| compound | case | functional | remark | defect transition level (+3/+2) above E_V of In0.5Ga0.5As [eV] |
|---|---|---|---|---|
| As on Ga's site with added H near the interface of Al2O3 on cation-terminated In0.5Ga0.5As(001) | d = 0.6 Å into In0.5Ga0.5As, measured from interface 1 (Al2O3 on the upper, cation-terminated (001) face of In0.5Ga0.5As) | r2SCAN | one site in one model; a metastable level in HSE06; the passivant doesn't stay bonded at the defect; the same calculation in HSE06 missed its lab check | 0.04 |